{"compound": "Pt5Cu3", "space_group": "P1", "system": "Zn dopant on a Pt site (site 4 of 5), 1 in every 15 substituted", "method": "HSE06", "remark": "doubtful: it includes the strain energy of another functional's geometry", "substitution energy E_sub [eV]": -1.03}
{"compound": "Y5AgIn4", "space_group": "P4/mmm", "system": "(101) surface plane, film thickness 10.5 Å", "method": "MS-PBEl", "work function [eV]": 3.58}
{"compound": "ZrPdAs", "space_group": "P31m", "method": "HSEsol", "DOS within ~0.4 eV of EF [states/eV per atom]": 0.507}
{"compound": "NbNiGe", "space_group": "Pnma", "system": "(010) surface, 3.7 Å film", "method": "r2SCAN+rVV10", "DOS within ~0.2 eV of EF [states/eV per atom]": 0.991}
{"compound": "SiO2", "space_group": "P1", "system": "neutral C in an interstitial position, 24-atom host supercell", "method": "PBEsol", "maximum host-atom displacement [Å]": 1.498}
{"compound": "AgAlTeSe", "space_group": "I2_12_12_1", "method": "HSE06", "density [g cm⁻³]": 5.112, "⟨dNN⟩ [Å]": 2.543, "cell length a [Å]": 6.125, "unit-cell parameter b [Å]": 6.313, "lattice constant c [Å]": 11.47, "mean separation ⟨d⟩ between tellurium and its 4 closest neighbors [Å]": 2.692}
{"compound": "MgRu2Ge2", "space_group": "P4/mbm", "system": "neutral Ru on the Mg site, 30-atom host supercell", "method": "r²SCAN", "DOS within ~0.4 eV of EF [states/eV per atom]": 0.431}
{"compound": "Zn3Al2Te6", "space_group": "R3", "system": "neutral Zn interstitial, 33-atom cell, from the pure elements", "method": "LDA", "remark": "doubtful: it includes the strain energy of another functional's geometry", "ΔEf [eV]": 0.93}